| Formula | Symmetry | Theory | Bulk modulus (K) [GPa] |
|---|---|---|---|
| orthorhombic RbTlAu2Se2 | Amm2, orthorhombic | r²SCAN+rVV10 | 18.8 |
| tetragonal La5Sn2OSe | P4/mmm, tetragonal | r²SCAN+rVV10 | 63.6 |
| La10Ga3Sb3 | P-62m | r²SCAN | 43.7 |
| triclinic C26H28CoN4O12 | P-1, triclinic | r²SCAN+rVV10 | 15.1 |
| rhombohedral Sc3In3HfSe8 | R-3m, rhombohedral | r²SCAN+rVV10 | 38.9 |
| LaAu5S4 | P-1 | r²SCAN | 26.5 |
| orthorhombic Y2SiO4Se | Pbcm, orthorhombic | r²SCAN | 117 |
| hexagonal Lu5Rh3 | P6_3/mcm, hexagonal | r²SCAN | 89.6 |